DFT results

* Hf0.5Zr0.5O2:(Al,H) in the polar Pca2₁ phase, 6.25% cation-site Al and 3.12% anion-site H, σ = 0, Hf15Zr15Al2O62H2 SQS (one configuration), monodomain, direction 1 = longest axis, direction 3 = +P defined from the fluorite structure: LDA (remark: not checked against measurements) elastic modulus C44 85 GPa, elastic modulus C55 79 GPa, elastic modulus C66 118 GPa